Simulation summary

[PBEsol with a finer k-mesh on r²SCAN+rVV10 geometries] a shorted capacitor of polar (Pca21) Hf0.5Zr0.5O2 (001) between Ti-ended TiN(111) electrodes, 8 cation planes thick, ordered alloy, rock-salt TiN strained to fit the film, single domain, polarization counted from cubic fluorite, with Sn in place of all the outermost cations at its top interface, polarized toward the top interface (remark: the same calculation in HSE06 missed its lab check; an interface reacted): electron SBH at the interface on the tail side of the polarization vector = 0.83 eV, electron injection barrier at the electrode to which the polarization points = 1.59 eV, hole barrier Φ_h at the interface with negative bound polarization charge = 3.25 eV, depth of the valence-band maximum below the electrode Fermi level (P toward the interface) = 2.49 eV
[PBEsol with a finer k-mesh on r²SCAN+rVV10 geometries] a shorted capacitor of wurtzite Al0.67Sc0.33N (0001) between Mo(110) electrodes, 8 cation planes thick, ordered alloy with zigzag chains of the rarer cation, bcc Mo strained to fit the film, single domain, with Y in place of all the outermost cations at its top interface, polarized toward the top interface (remark: the same calculation in HSE06 missed its lab check; an interface reacted): electron SBH at the interface on the tail side of the polarization vector = 0.80 eV, electron injection barrier at the electrode to which the polarization points = 1.39 eV, hole barrier Φ_h at the interface with negative bound polarization charge = 2.08 eV, depth of the valence-band maximum below the electrode Fermi level (P toward the interface) = 1.49 eV
[TASK on r²SCAN+rVV10 geometries] (0001)-oriented wurtzite Al₀.₆₇Sc₀.₃₃N between shorted (111)-oriented platinum electrodes, 8 cation planes thick, ordered alloy with zigzag chains of the rarer cation, fcc Pt strained to fit the film, single domain, with 1/3 O added for each outermost cation at its top interface, polarized toward the top interface (remark: the same calculation in HSE06 missed its lab check; an interface reacted): electron SBH at the interface on the tail side of the polarization vector = 2.14 eV, electron injection barrier at the electrode to which the polarization points = 1.30 eV, hole barrier Φ_h at the interface with negative bound polarization charge = 1.56 eV, depth of the valence-band maximum below the electrode Fermi level (P toward the interface) = 2.39 eV
[PBEsol on r²SCAN+rVV10 geometries] zero-bias junction of w-Al₀.₆₇Sc₀.₃₃N(0001) with Ti-terminated TiN(111) on both sides, d = 8 cation planes, chain-ordered alloy, rock-salt TiN strained to the film, ideal abrupt interfaces, one domain, Nb for the metal of the first electrode plane at the top interface, polarized toward the top interface (remark: the same calculation in HSE06 missed its lab check; the electrode is strained by up to 5.6%): electron SBH at the interface on the tail side of the polarization vector = 0.52 eV, electron injection barrier at the electrode to which the polarization points = 1.39 eV, hole barrier Φ_h at the interface with negative bound polarization charge = 2.37 eV, depth of the valence-band maximum below the electrode Fermi level (P toward the interface) = 1.50 eV
[PBEsol with a finer k-mesh on r²SCAN+rVV10 geometries] (001)-oriented polar orthorhombic Hf₀.₅Zr₀.₅O₂ (space group Pca2_1) between short-circuited (110)-oriented molybdenum electrodes, 8 cation planes thick, ordered alloy, bcc Mo strained to fit the film, abrupt single-domain model, polarization counted from cubic fluorite, with Zn in place of all the outermost cations and 1 O removed for each outermost cation at its top interface, polarized toward the top interface (remark: the same calculation in HSE06 missed its lab check; the film became distorted at an interface): electron SBH at the interface on the tail side of the polarization vector = 1.41 eV, electron injection barrier at the electrode to which the polarization points = 1.45 eV, hole barrier Φ_h at the interface with negative bound polarization charge = 2.59 eV, depth of the valence-band maximum below the electrode Fermi level (P toward the interface) = 2.55 eV
[RPBE on r²SCAN+rVV10 geometries] a shorted capacitor of polar (Pca21) ZrO2 (001) between Mo(110) electrodes, 8 cation planes thick, bcc Mo strained to fit the film, abrupt single-domain model, polarization counted from cubic fluorite, with 1 O added for each outermost cation at its top interface, polarized away from the top interface (remark: the same calculation in HSE06 missed its lab check): electron SBH at the interface on the tail side of the polarization vector = 1.45 eV, electron injection barrier at the electrode to which the polarization points = 1.21 eV, hole barrier Φ_h at the interface with negative bound polarization charge = 2.49 eV, depth of the valence-band maximum below the electrode Fermi level (P toward the interface) = 2.73 eV
[LDA on r²SCAN+rVV10 geometries] a shorted capacitor of wurtzite Al0.67Sc0.33N (0001) between W(110) electrodes, 8 cation planes thick, ordered alloy with zigzag chains of the rarer cation, bcc W strained to fit the film, abrupt single-domain model, with 1/3 N added for each outermost cation at its top interface, polarized away from the top interface (remark: the same calculation in HSE06 missed its lab check): electron SBH at the interface on the tail side of the polarization vector = 0.94 eV, electron injection barrier at the electrode to which the polarization points = 1.16 eV, hole barrier Φ_h at the interface with negative bound polarization charge = 1.85 eV, depth of the valence-band maximum below the electrode Fermi level (P toward the interface) = 1.62 eV
[PBEsol on r²SCAN+rVV10 geometries] wurtzite-structured AlN(0001) thin film with ruthenium (0001) top and bottom electrodes shorted together, 8 cation planes thick, hcp Ru strained to fit the film, abrupt single-domain model, with 1/3 N added for each outermost cation at its top interface, polarized away from the top interface (remark: the same calculation in HSE06 missed its lab check): electron SBH at the interface on the tail side of the polarization vector = 2.04 eV, electron injection barrier at the electrode to which the polarization points = 2.71 eV, hole barrier Φ_h at the interface with negative bound polarization charge = 2.21 eV, depth of the valence-band maximum below the electrode Fermi level (P toward the interface) = 1.53 eV
[PBEsol with a finer k-mesh on r²SCAN+rVV10 geometries] short-circuited capacitor of tetragonal P4mm PbTiO₃(001) with VN(001) electrodes, 16 cation planes thick, ending in TiO2 below and PbO above, rock-salt VN strained to fit the film, abrupt single-domain model, polarized away from the top interface (remark: the same calculation in HSE06 missed its lab check; the electrode is strained by up to 5.3%; sensitive to the k-mesh; carriers spilled into the film in r2SCAN+rVV10, so barriers and fields reflect a pinned band edge, not the interface): electron SBH at the interface on the tail side of the polarization vector = -0.13 eV, electron injection barrier at the electrode to which the polarization points = -0.31 eV, hole barrier Φ_h at the interface with negative bound polarization charge = 1.79 eV, depth of the valence-band maximum below the electrode Fermi level (P toward the interface) = 1.98 eV
[r²SCAN+rVV10] polar o-phase (Pca21) Hf₀.₅Zr₀.₅O₂(001) with NbN(110) top and bottom contacts shorted together, film thickness 8 cation planes, ordered cation arrangement, misfit strain taken up by rock-salt NbN, sharp interfaces, no domain walls, P measured from cubic fluorite (remark: the same calculation in HSE06 missed its lab check): electron injection barrier at the electrode to which the polarization points = 0.36 eV
[self-consistent HSE06 on r²SCAN+rVV10 geometries] LaNiO₃(001)/Pca2_1-ZrO₂(001)/LaNiO₃(001) heterostructure in short circuit with LaO electrode termination at both interfaces, 8-cation-plane film, cubic perovskite LaNiO₃ lattice-matched to the film, atomically abrupt single-domain model, cubic fluorite (Fm-3m) reference for P (remark: the same calculation in HSE06 missed its lab check; the electrode is strained by up to 5.7%; an electrode reconstructed; a hybrid is unreliable in the metal): electron SBH at the interface on the tail side of the polarization vector = 2.96 eV, electron injection barrier at the electrode to which the polarization points = 2.07 eV, hole barrier Φ_h at the interface with negative bound polarization charge = 2.55 eV, depth of the valence-band maximum below the electrode Fermi level (P toward the interface) = 3.44 eV